First-principles data

## ordered W0.5Mo0.5CrRh3 (Amm2), no spin
DFT-r2SCAN results
mass density: 12.24 g/cm^3
cohesion energy: 5.42 eV/atom
DOS at the Fermi level: 0.752 per eV per atom

## rubidium oxide (Fd-3m)
r2SCAN+rVV10 results
mass density: 3.24 g/cm^3
cohesion energy: 2.54 eV/atom
experiment: Rb2O (Fm-3m): density = 4 g/cm³, cohesive energy = 2.57 eV per atom

## Cu2HgSnTe4 (I-42m)
r2SCAN+rVV10 results
mass density: 6.68 g/cm^3
formation energy with respect to competing phases: 2 meV per atom
cohesion energy: 2.98 eV/atom
experiment: density = 6.76 g/cm³ (stannite, 300 K, X-ray)

## lithium nickel zinc silicide (LiNiZnSi) (F-43m)
DFT-r2SCAN results
mass density: 5.70 g/cm^3
formation energy with respect to competing phases: 57 meV per atom
cohesion energy: 3.41 eV/atom
DOS at the Fermi level: 0.25 per eV per atom

## rubidium chromium fluoride (RbCr2F6) (C2/m)
r2SCAN+U results
mass density: 3.60 g/cm^3

## thallium iron chloride (TlFeCl4) (I41/a)
r2SCAN+U+rVV10 results
mass density: 3.90 g/cm^3
formation energy with respect to competing phases: 5 meV per atom

## iron antimonate (I41md)
r2SCAN+U results
mass density: 6.03 g/cm^3
experiment: FeSbO4 (rutile, P42/mnm): density = 6 g/cm³ (powder)

## manganese nickel tin antimonide (Mn2Ni4SnSb) (R-3m)
DFT-r2SCAN results
mass density: 8.89 g/cm^3
formation energy with respect to competing phases: 72 meV per atom
cohesion energy: 4.08 eV/atom
DOS at the Fermi level: 0.48 per eV per atom

## KCoO2 (P4/nmm)
r2SCAN+rVV10 results
mass density: 3.87 g/cm^3
formation energy with respect to competing phases: 23 meV per atom
cohesion energy: 4.40 eV/atom
experiment: density = 3.65 g/cm³ (tetragonal, powder, directly measured, not X-ray density)

## lithium silver telluride (LiAg3Te2) (P21)
r2SCAN+rVV10 results
mass density: 7.28 g/cm^3
formation energy with respect to competing phases: 26 meV per atom
cohesion energy: 3.02 eV/atom

## Cs2CoAuF6 (I4/mmm)
r2SCAN+U results
mass density: 6.05 g/cm^3
formation energy with respect to competing phases: 71 meV per atom

## Rb2CoPdF6 (C2/m)
r2SCAN+U results
mass density: 4.74 g/cm^3
formation energy with respect to competing phases: 54 meV per atom